{"formula": "bulk CdF2", "sg": "Fm-3m", "case": "etch reaction CdF2(s) + 2 HNMe2(g) → Cd(NMe2)2(g) + 2 HF(g)", "xc": "ωB97M-V//r2SCAN+rVV10", "remark": "only r2SCAN+rVV10 has a lab check's verdict", "ΔE_rxn per atom removed (overall reaction) [eV]": 4.57}
{"formula": "alpha-AlF3 (01-12), 6-fold coordinated site", "case": "reaction Al* + 3 F* + 3 H2O(g) → Al vacancy + Al(OH)3(g) + 3 HF(g) at a top Al atom (originally bonded to 6 F), 1.92 nm² surface cell", "xc": "HSE06-D3(BJ)//r2SCAN+rVV10", "remark": "r2SCAN+rVV10 missed its lab check on which materials etch", "ΔE_rxn per atom removed (overall reaction) [eV]": 6.68}
{"formula": "HfF4(100) with one added HfF4 unit", "case": "reaction Hf* + 4 F* + 2 Si(CH3)3(OCH3)(g) → HfF2(OCH3)2(g) + 2 SiF(CH3)3(g) at the added Hf atom (originally bonded to 6 F), 1.52 nm² surface cell", "xc": "r2SCAN+rVV10", "remark": "this method missed its lab check on which materials etch", "ΔE_rxn per atom removed (overall reaction) [eV]": 1.83}
{"formula": "ZnCl2 (bulk)", "sg": "Pna21", "case": "etch reaction ZnCl2(s) + H2O(g) → ZnCl(OH)(g) + HCl(g)", "xc": "r2SCAN+rVV10", "ΔE_rxn per atom removed (overall reaction) [eV]": 2.58}